Computed values

At the r2SCAN+rVV10 level, the reaction Si-O + H2O → Si-OH + H-O of one molecule with one Si-O bond in amorphous Si₃₆F₈O₆₈ representing fluorosilicate glass (SiOF) with 7 at.% F (at one 1.62 Å bond picked as typical, with the attacked Si bonded to 4 O, and the leaving O to 2 Si at an angle of 135° to the bond) (remark: barely checked against measurements; the glass is a bond-switching model; probably about 0.2 eV too low, to judge by coupled cluster on molecules) shows a reaction barrier measured from the free molecule and the empty glass of 1.25 eV and an activation energy relative to the molecule's lowest-energy state next to the bond of 1.73 eV. According to r2SCAN, a free-standing 0.68 nm thick (100) film of Mo3Al (Pm-3n) (5 atomic layers, both faces Al/Mo-terminated, 300 K, current along the less conductive in-plane <100> axis) (remark: not checked against measurements; magnetic here, unlike the bulk, perhaps spuriously; functionals differ widely on its moments) has a width-normalized ballistic conductance of 5.62 G₀/nm, a conductance per unit cross-section in the ballistic limit of 0.640 ×10¹⁵ S/m², a ratio of ballistic conductance per cross-sectional area to that of the bulk of 1.11, a conductivity relative to bulk at the same constant relaxation time of 1.03 and a relative contribution of the higher-conductance spin channel to the ballistic conductance of 50 %. At the r2SCAN level, the Σ41 (443)[1-10] symmetric tilt grain boundary in CsCl-type NiAl shows a closest Al-Al approach of 2.74 Å, a nearest-neighbour Al–Ni spacing (minimum) of 2.30 Å and a closest Ni-Ni approach of 2.35 Å. According to ωB97M-V//ωB97X-D3(BJ), the gas-phase dissociative ionization e⁻ + AlMe2(OCH2CF3) → AlMe2⁺ + OCH2CF3 + 2 e⁻ (remark: not checked against measurements) has a thermochemical reaction threshold ΔE(0 K) of 11.25 eV. According to DD-RSH-CAM, a Kᵢ center in O₂Zr (P4₂/nmc) (remark: a lower state may be missing; the carriers may be the host's own; this method missed its lab check) has a transition level ε(+1/0) measured from the VBM of 5.72 eV and a donor ionization energy (+1/0) of 0.95 eV. According to r2SCAN, an extra O atom at an interstitial site in a stack of amorphous HfO₂ between TaN(001) electrodes (3.3 Å inside the electrode from interface 1, 8.0×10¹³ per cm²) (remark: one site in one model; includes a wider rearrangement of the stack; not checked against measurements) has a defect formation energy, EF set by the metal electrode, μ from the total energy of the O₂ molecule of -1.03 eV. According to LAK on r2SCAN geometries, an O atom (neighbours Ga at 1.84 Å (which has 3 O), Ga at 1.87 Å (4 O), Zn at 1.94 Å (3 O); 2.91 Å from the defect) at an O vacancy (charge +1; the missing O was bonded to 2 Ga and 2 Zn; nearest metals Ga at 1.9 Å, Zn at 1.9 Å, Zn at 2.5 Å, Zn at 3.0 Å and Ga at 3.1 Å) in amorphous Ga-Zn mixed oxide with a molar Ga-to-Zn ratio of 1:1 (remark: not checked against measurements; a learned potential made the glass; this form is never the stable one in HSE06) has an isotropic ¹⁷O hyperfine constant a_iso of -91.0 MHz, a ¹⁷O HFC tensor principal value of least magnitude of -83.0 MHz, an intermediate-magnitude principal component of the oxygen-17 hyperfine interaction of -83.0 MHz and a ¹⁷O hyperfine coupling Azz (largest-magnitude principal value) of -106 MHz. According to HSE06, a Crᵢ center in B₄C (Cm) has a dNN(Cr–C) at q = +3 of 2.02 Å, a dNN(Cr–C) at q = +2 of 2.03 Å, a dNN(Cr–B) at q = +1 of 2.05 Å, a dNN(Cr–B) at q = 0 of 1.86 Å, a dNN(Cr–B) at q = -1 of 1.89 Å and a dNN(Cr–B) at q = -2 of 1.90 Å. According to CCSD(T)//ωB97X-D3(BJ), the gas-phase formation of SiClF₃ and SiH₂ClF from SiF₄ and SiH₂Cl₂ via ligand exchange (remark: not checked against measurements) has an enthalpy change of the reaction at 298 K of 12.6 kJ/mol. According to r2SCAN+rVV10, the reaction O-H* + MoO2Cl2 → O-MoO2Cl* + HCl (first ligand exchange) on hydroxylated β-Ga2O3(010), with 5.8 terminal OH and 5.8 bridging OH per nm² (1.37 nm² cell) has an interatomic distance of the newly created Mo-O bond in the reaction product of 1.78 Å. At the LAK with a full core hole on r2SCAN geometries level, an O atom (neighbours Ga at 1.80 Å (which has 4 O), Zn at 1.92 Å (4 O), Zn at 1.94 Å (2 O); 2.68 Å from the defect) at an O vacancy (charge 0; the missing O was bonded to 1 Ga and 2 Zn; nearest metals Zn at 1.4 Å, Zn at 1.6 Å, Ga at 1.6 Å, Zn at 3.5 Å and Ga at 3.6 Å) in InGaZnO₄ in a low-density amorphous state at 5.24 g/cm³ (1 eV broadening, energy scale calibrated to ZnO's measured peak) (remark: such values missed their lab check; a learned potential made the glass) shows a X-ray absorption onset E_onset at the O K edge (0.25 Mb criterion) of 531.86 eV, an intensity-weighted mean energy of the O K-edge absorption (528–548 eV) of 538.44 eV, a 1st peak energy in O K-XANES (of 2 peaks) of 533.9 eV and an absorption peak position E_peak at the O K edge (peak 2 of 2) of 536.3 eV. At the r2SCAN ΔSCF on r2SCAN+rVV10 geometries level, a Ge atom (bonded to 3 Cu of the surface) of reacted GeI4 (split into GeI (on Cu) and 3 × I (on Cu)) on pristine copper (111) substrate (coverage 1.14 per nm²) (remark: not checked against measurements; a 3p hole stands in for the 3d one; other products may be lower) shows a germanium 3d5/2 core-electron binding energy shift (ΔCEBE) from Ge bonded to 4 I in gaseous GeI₄, after addition of the work function of the surface without adsorbate of -4.46 eV, a germanium 3d5/2 chemical shift (initial-state part, relative to germanium bonded to 4 I in GeI₄ vapour, after adding the work function of the surface without adsorbates) of -1.76 eV and a Ge 3d5/2 binding-energy shift due to final-state effects, relative to germanium bonded to 4 iodine atoms in gaseous GeI₄, after adding the work function of the surface without adsorbates of -2.70 eV. According to HSE06-D3(BJ)//r2SCAN+rVV10, the etch step (*O)SiCl3 + HCl(g) + H2O(g) → *OH + H2O(g) + SiCl4(g) (HCl breaking the last Si-O back bond, with H2O as the proton's relay; once the site has reacted with 2 HCl) on a-SiO₂ (4.1 OH/nm²) (at the Si that starts bonded to O at 1.61, Cl at 2.01, Cl at 2.03 and Cl at 2.04 Å, whose 1.61 Å bond breaks, 1.45 nm² cell) (remark: r2SCAN+rVV10 missed its lab check on barriers; one patch of a glass that a learned potential made; one site of one small amorphous model; the surface is metastable, as it has a lower form) has a ΔETS vs. isolated reactants of 0.22 eV and a reverse barrier from the adsorbed products of 0.58 eV. At the r2SCAN + dilute-defect thermodynamics level, YSi (Cmcm) (0.2 at.% excess Si) (remark: this method missed its lab check on diffusion in compounds; a lower path may exist) shows a Q_eff ∥ c (300 °C, Si antisite-vacancy pair, formation + migration) of 2.00 eV, an effective activation energy for divacancy-mediated diffusion along the c axis at 300 °C (formation + migration) of 4.91 eV and an apparent activation energy for diffusion parallel to c by the Si interstitial mechanism at 300 °C, formation and migration energies combined of 2.62 eV. According to PBEsol on r2SCAN geometries, Ag migration by the vacancy mechanism in W (Im-3m) (on W's site, paired with a vacancy of W) (remark: the same calculation in r2SCAN missed its lab check on differences between solutes) has an activation energy of diffusion with equilibrium vacancies of 4.64 eV and a diffusion activation energy at constant vacancy concentration of 1.22 eV. At the HSE06-D3(BJ)//r2SCAN+rVV10 level, the reaction Mo(CO)6 → Mo(CO)5* + CO at a full inhibitor layer of 1,2,4-triazole (bound by triazole + OH* → C2H2N3* + H2O; 2.7 per nm²), less one molecule per cell, on a-Al₂O₃ (7.2 OH/nm²) (1.11 nm² cell) (remark: not checked against measurements; one patch of a glass that a learned potential made; the slab has a lower form) shows a saddle-point energy relative to the isolated reactants of 0.65 eV, an ETS − EIS, with the adsorbed state as initial state (IS) of 1.31 eV, a ΔE_rxn (separated reactants → adsorbed products) of 0.02 eV and an overall reaction energy, separated reactants to separated products of 0.33 eV. At the r2SCAN+rVV10 level, the reaction Cl* + H* → HCl(g) (recombinative desorption) at neighbouring atoms of two dimers in one row (Ge-Cl and Ge-H) on otherwise clean 2×1-reconstructed Ge(001) with the first atom's dimer partner replaced by one B atom (2.56 nm² cell) (remark: this method missed its lab check on barriers) shows an activation energy Ea of 1.66 eV, a reverse barrier from the adsorbed products of 0.10 eV and an energetic span δE, max(Ej − Ei) with state j after state i, desorption included of 1.80 eV. According to r2SCAN, bcc Mo(110) slab with one N adsorbate atom per surface supercell (112 Å² surface cell) (remark: not checked against measurements) has a share of surface-reflected electrons that conserve k∥ of 0.69 and a share of reflected electrons that change band of 0.23. At the r2SCAN+rVV10 level, the band of the skeletal bend at CH bonded to two C and Hf (mixed with the skeletal bend at Hf bonded to five C, two N and Si; bend of CH bonded to two C and Hf; 2 modes per cell) at the reacting site after the step Si-H* + HfCp(NMe2)3 → Si-Hf(C5H5)(NMe2)2* + HNMe2 on H–Si(100)(2×1) with one Si–H bond per dimer atom (1.2 nm² cell) (remark: the product may have lower forms) shows a fraction of the band's vibrational character from the assigned motion of 55 %. At the PBE0-D3(BJ)/SMD//B3LYP-D4 with no outer waters and a literature proton hydration energy level, the aqueous half-reaction [Fe(C6H5N3)(H2O)5]³⁺ + e⁻ ⇌ [Fe(C6H5N3)(H2O)5]²⁺ (ligand, in any protonation state: benzotriazole) (remark: the same calculation in ωB97M-V/SMD missed its lab check; the method's mean absolute error on like measurements is 0.38 V) shows an E° vs SHE of 1.63 V. According to HSE06 on r2SCAN geometries, an In atom (bonded to 5 O; to 6 O without the defect; 2.35 Å from the defect) at an O vacancy (charge +2; the missing O was bonded to 4 In; nearest metals In at 2.3 Å, In at 2.3 Å, In at 2.3 Å, In at 2.5 Å and In at 3.3 Å) in amorphous In-Zn oxide (In:Zn = 1:1) (remark: such values missed their lab check, which had only other elements; a learned potential made the glass; the structure isn't a minimum in HSE06; includes a lasting rearrangement of the glass) has a ¹¹⁵In NMR quadrupolar coupling parameter C_Q of 293 MHz. According to LAK on r2SCAN geometries, an In atom (bonded to 6 O; 3.97 Å from the defect) at an O vacancy holding one H (charge -1; as H on metal; the missing O was bonded to 3 In; nearest metals In at 1.8 Å, In at 2.0 Å, In at 2.5 Å, Zn at 2.6 Å and In at 3.6 Å) in amorphous In-Ga-Zn oxide (In:Ga:Zn = 3:1:1) (remark: such values missed their lab check, which had only other elements; a learned potential made the glass; metals trap two of the electrons, and in HSE06 such forms are almost never as stable as charge +1) has a ¹¹⁵In NMR quadrupolar coupling parameter C_Q of -172 MHz. According to r2SCAN-D4//PBE0-D3(BJ), the gas-phase reaction Hf(NMe2)3(OtBu) → Hf(NMe2)3 + OtBu (remark: not checked against measurements) has a bond dissociation enthalpy at 298 K of 490.4 kJ/mol. According to HSE06 on r2SCAN geometries, the intrinsic stacking fault on (111) in AlSb (F-43m) (under 3% tensile strain along the plane's normal, counting the work against that constant stress, repeated every 51 Å) (remark: not checked against measurements) has a calculated narrowing of the energy gap Eg of 0.023 eV, a valence-band offset relative to the perfect crystal (positive when the edge is higher) of 0.023 eV, a ΔEc relative to the perfect crystal (positive = higher in energy) of 0.000 eV and a calculated energy gap Eg of the pristine crystal (no fault) of 1.674 eV. At the rev-vdW-DF2 on r2SCAN+rVV10 geometries level, Ir/1H-WSe₂ monolayer with one upper-face Se monovacancy (one Ir atom, no substrate) (remark: not checked against measurements; from below, a trap on the path costs more to leave) shows a ΔE‡ for downward passage through the sheet, relative to the landing site on the upper face of 3.35 eV and a permeation barrier through the sheet from the lower side, relative to the adsorption site where the atom lands of 0.23 eV. At the r2SCAN+rVV10 level, the reaction WF5* → WF4* + F* (further dissociation; following WF6 → WF5* + F*; the grafted W is bonded to three Ru of the surface) on uncovered Ru(0001) surface (1.01 nm² cell) (remark: not checked against measurements) shows an energy of reaction of -0.17 eV. According to RPBE, OZn (P6₃mc) (wurtzite structure, in shear on (0001) along [1-100], other stresses relaxed) (remark: the same calculation in r2SCAN missed its lab check) has an ideal shear strength (first maximum of the true stress) of 8.33 GPa. According to HSE06 at r2SCAN's lattice, the (C_Si + P_Si) complex in beta-N₄Si₃ (charge -3, C1 symmetry, local vibrational mode: the 3rd highest of 5 found about its light atoms, in a phonon gap) (remark: its lab check passed, but had no case like this; the defect has a further local mode, which wasn't calculated; further local modes may be missing) has a harmonic vibrational frequency of 826 1/cm. According to RPBE ΔSCF on r2SCAN+rVV10 geometries, a surface Ta atom (bonded to 5 N, and to F of the adsorbate; 0.5 Å below the adsorbate-free surface's top heavy atom; one of 2 alike) beside reacted XeF2 (split into Xe (on Ta) and 2 × F (on Ta)) on adsorbate-free cubic-phase TaN(100) with structural distortion (coverage 0.65 per nm²) (remark: its lab check passed, but had no case like this; the thin slab distorts; the surface is metastable, as it has a lower form; the slab is probably too thin, so it may be 0.4 eV off; other products may be lower) has a Ta 4f7/2 binding energy shift relative to the substrate peak of 0.23 eV. At the ωB97X-D3(BJ) level, gaseous SnMe2(iPr)⁻ (singlet, anion of: isopropyldimethyltin) shows a charge on the Sn atom from Hirshfeld population analysis (HPA) of -0.04 e, a Hirshfeld partial charge on each Me ligand of -0.30 e and a q_Hirshfeld(iPr) of -0.35 e. According to r2SCAN + T-matrix and Boltzmann transport, a Ti_Sn center in cassiterite (O₂Sn) (neutral, averaged over directions) (remark: this method missed its lab check) has a phononic thermal conductivity at 300 K with 1 × 10¹⁷ defects per cubic centimeter of 47.1 W m⁻¹ K⁻¹, a kL (300 K, defect conc. 1e18 cm⁻³) of 47.1 W m⁻¹ K⁻¹, a lattice thermal conductivity (LTC) with 1 × 10^19 defects/cm^3 at T = 300 K of 46.6 W m⁻¹ K⁻¹, a lattice thermal conductivity at 300 K for a defect concentration of 1 × 10²⁰ cm⁻³ of 42.4 W m⁻¹ K⁻¹ and a lattice thermal conductivity κL (300 K, 1e21 defects/cm³) of 26.8 W m⁻¹ K⁻¹. According to HSE06-D3(BJ)//r2SCAN+rVV10, an inhibitor layer of 1,2,4-triazole (bound by triazole + OH* → C2H2N3* + H2O) on a-HfO₂ (6.7 OH/nm²) (1.19 nm² cell) (remark: r2SCAN+rVV10 missed its lab check on layers' densities and losses; one patch of a glass that a learned potential made) has an areal density at saturation (limit: no sites left, or further molecules bound more than 0.8 eV less strongly than the first) of 4.2 molecules per nm².